Simulation summary

Crystal; Space group; Method; Result
CuF2·2H2O; C2/m; r2SCAN+rVV10; "minimum oxygen–hydrogen bond distance d_min 0.98 Å; minimum hydrogen–fluorine bond distance d_min 1.64 Å; minimum copper–fluorine bond distance d_min 1.91 Å"
CrPd3Au2; Cmmm; r2SCAN meta-GGA; "minimum chromium–palladium bond distance d_min 2.70 Å; minimum palladium–gold bond distance d_min 2.74 Å; d_NN(Au–Au) 2.82 Å"
Ti2Al3; Fdd2; r2SCAN meta-GGA; "d_NN(Al–Al) 2.66 Å; minimum titanium–aluminum bond distance d_min 2.68 Å"
MgPtAgIn; F-43m; r2SCAN meta-GGA; "minimum magnesium–silver bond distance d_min 2.83 Å; minimum magnesium–platinum bond distance d_min 2.83 Å; minimum platinum–indium bond distance d_min 2.83 Å"